| crystal | system | method | remark | result |
|---|---|---|---|---|
| a parallel bilayer of SnS2 on ZrS2 sliding from AbC AbC to AbC BcA stacking | sites lettered from the bottom, anions in capitals, strained to a common lattice | rev-vdW-DF2 | not checked against measurements | lattice constant a 3.667 angstrom; change in the electrostatic potential offset (upper vacuum plateau minus lower) -32.6 mV; reversible 2D polarisation P⊥ (half the absolute change in perpendicular dipole moment per unit area) 0.144 pC/m |
| otherwise clean Si(001)-(2×1) surface | band of the Si-H stretch of SiH bonded to three Si (one mode per cell) at the reacting site before the step H* + Cl* → HCl(g) (at neighbouring atoms of two dimers in one row (Si-H and Ge-Cl)), 2.4 nm² cell | rev-vdW-DF2 | - | harmonic frequency ω 2097 1/cm |